DFT results

| crystal | symmetry | functional | result |
|---|---|---|---|
| fluorite-type cobalt disilicide | Fm-3m, no. 225 | r2SCAN meta-GGA | 300 K resistivity of 8-nm-wide square nanowires calculated with the r²SCAN functional 19.1 μΩ·cm |
| YbRu2P2 | I4/mmm, no. 139 | r2SCAN meta-GGA | 300 K resistivity of 8-nm-wide square nanowires calculated with the r²SCAN functional 20.9 μΩ·cm |
| ThS (thorium monosulphide) | P63/mmc, no. 194 | r2SCAN meta-GGA | 300 K resistivity of 8-nm-wide square nanowires calculated with the r²SCAN functional 21.4 μΩ·cm |
| CaHo3Ni4B16 | I-4m2 | r2SCAN meta-GGA | 300 K resistivity of 8-nm-wide square nanowires calculated with the r²SCAN functional 68.6 μΩ·cm |
| CrB-type ScSi | Cmcm | r2SCAN meta-GGA | 300 K resistivity of 8-nm-wide square nanowires calculated with the r²SCAN functional 13.7 μΩ·cm |
| CsScPd5Te2 | P4/mmm | r2SCAN meta-GGA | 300 K resistivity of 8-nm-wide square nanowires calculated with the r²SCAN functional 46.6 μΩ·cm |
| Ra3Al2Si2 | Immm | r2SCAN meta-GGA | 300 K resistivity of 8-nm-wide square nanowires calculated with the r²SCAN functional 63.1 μΩ·cm |
| LiIrIn2 | Fm-3m, no. 225 | r2SCAN meta-GGA | 300 K resistivity of 8-nm-wide square nanowires calculated with the r²SCAN functional 22.0 μΩ·cm |
| CrB-type yttrium monosilicide | - | r2SCAN meta-GGA | 300 K resistivity of 8-nm-wide square nanowires calculated with the r²SCAN functional 17.1 μΩ·cm; weight resistivity due to phonon scattering (T = 300 K) 105.8 μΩ cm g/cm³ |
| CsCl-type MgRh | Pm-3m, no. 221 | r2SCAN meta-GGA | 300 K resistivity of 8-nm-wide square nanowires calculated with the r²SCAN functional 12.3 μΩ·cm |
| Li3Pd2 | R-3m, no. 166 | r2SCAN meta-GGA | 300 K resistivity of 8-nm-wide square nanowires calculated with the r²SCAN functional 16.5 μΩ·cm |
| TcRh3 | R-3m, no. 166 | r2SCAN meta-GGA | 300 K resistivity of 8-nm-wide square nanowires calculated with the r²SCAN functional 13.0 μΩ·cm |
| SrPd2Zn2 | I4/mmm, no. 139 | r2SCAN meta-GGA | 300 K resistivity of 8-nm-wide square nanowires calculated with the r²SCAN functional 23.2 μΩ·cm |
| ZrSnPo | P4/nmm, no. 129 | r2SCAN meta-GGA | 300 K resistivity of 8-nm-wide square nanowires calculated with the r²SCAN functional 96.1 μΩ·cm |
| Li2PdAu2 | R-3m, no. 166 | r2SCAN meta-GGA | 300 K resistivity of 8-nm-wide square nanowires calculated with the r²SCAN functional 6.5 μΩ·cm |
| Hf4InC2S | P-6m2, no. 187 | r2SCAN meta-GGA | 300 K resistivity of 8-nm-wide square nanowires calculated with the r²SCAN functional 27.7 μΩ·cm |
| HfCo2Si2 | I4/mmm, no. 139 | r2SCAN meta-GGA | 300 K resistivity of 8-nm-wide square nanowires calculated with the r²SCAN functional 16.2 μΩ·cm |
| BaIn2Ga2 | I4/mmm, no. 139 | r2SCAN meta-GGA | 300 K resistivity of 8-nm-wide square nanowires calculated with the r²SCAN functional 48.0 μΩ·cm |
| NiAlSi | F-43m, no. 216 | r2SCAN meta-GGA | 300 K resistivity of 8-nm-wide square nanowires calculated with the r²SCAN functional 15.1 μΩ·cm |
| PbNbSe2 | P-6m2, no. 187 | r2SCAN meta-GGA | 300 K resistivity of 8-nm-wide square nanowires calculated with the r²SCAN functional 52.2 μΩ·cm |
| KSr3Cu4 | P-6m2, no. 187 | r2SCAN meta-GGA | 300 K resistivity of 8-nm-wide square nanowires calculated with the r²SCAN functional 27.1 μΩ·cm |
| MgIn | P4/mmm | r2SCAN meta-GGA | 300 K resistivity of 8-nm-wide square nanowires calculated with the r²SCAN functional 11.0 μΩ·cm |
| TiVMoB2 | Pmc21, no. 26 | r2SCAN meta-GGA | 300 K resistivity of 8-nm-wide square nanowires calculated with the r²SCAN functional 20.8 μΩ·cm |
| LiB (lithium monoboride) | R-3m, no. 166 | r2SCAN meta-GGA | 300 K resistivity of 8-nm-wide square nanowires calculated with the r²SCAN functional 32.1 μΩ·cm |